DFT results

At the HSE06 hybrid DFT level, Li4SbS2Br3 (space group C2/m) shows a calculated least direct gap of 2.58 eV.
At the HSE06 hybrid DFT level, orthorhombic NaHf2N3 (space group Cmc21, No. 36) shows a calculated least direct gap of 4.12 eV.
According to HSE06 hybrid DFT, orthorhombic NaTiO(AsO4) (space group Cmme, No. 67) has a calculated least direct gap of 5.87 eV.
According to HSE06 hybrid DFT, monoclinic Li2LuScO4 (space group P21/m, No. 11) has a calculated least direct gap of 6.00 eV.
At the HSEsol level, Na2CuSb (space group Cmcm) shows a calculated least direct gap of 1.20 eV, a density of 3.98 g/cm³ and an energy above competing phases of -14 meV/atom.
According to HSE06 hybrid DFT, monoclinic NaHP2O6 (space group Cc, No. 9) has a calculated least direct gap of 7.35 eV.
At the HSE06 hybrid DFT level, orthorhombic Hf2BrCl5 (space group Amm2, No. 38) shows a calculated least direct gap of 0.85 eV.
Experiment gives InSe (rhombohedral, R3m) a smallest direct gap of 1.35 eV. According to HSE06 hybrid DFT, monoclinic InSe (space group C2/m) has a calculated least direct gap of 1.68 eV.